Calculated properties

YNaCsCl5 (C2/c) | r2SCAN+rVV10 | volume: 32.3 Å³/atom
In2Ca3Si4 (C2/m) | r2SCAN | volume: 23.3 Å³/atom
WPr2N4 (Fddd) | r2SCAN | volume: 16.7 Å³/atom
TiNa2PoO6 (R3) | r2SCAN | volume: 13.1 Å³/atom
K8B3O8 (C2/m) | r2SCAN | volume: 19.0 Å³/atom
GaZnAu3 (P21/m) | r2SCAN | volume: 17.3 Å³/atom
IrNb2Si2 (C2/m) | r2SCAN | volume: 15.3 Å³/atom
Co2RhAl3 (P4/mmm) | r2SCAN | volume: 12.0 Å³/atom
Mn6CaGe6 (P6/mmm) | r2SCAN | volume: 14.7 Å³/atom
In5CuPtBa (Imm2) | r2SCAN | volume: 24.1 Å³/atom
MgYLa3 (C2/m) | r2SCAN | volume: 34.5 Å³/atom
MgY4Se5 (I4/m) | r2SCAN | volume: 23.3 Å³/atom